We ran r2SCAN+rVV10 on BaTeSe₂ [Pm] and found that its minimum tellurium–selenium bond distance d_min is 2.63 Å and its minimum barium–selenium bond distance d_min is 3.42 Å.